Task: estimate the rev-vdW-DF2 result for cyclo[CH2CH2CH2CHCH] adsorbed on Mo(110).
Answer: shortest C-Mo distance (adsorbate C, surface Mo) 2.18 Å, shortest H-Mo distance (adsorbate H, surface Mo) 1.99 Å, longest C-H bond length in the adsorbate 1.16 Å and longest C-C bond length in the adsorbate 1.55 Å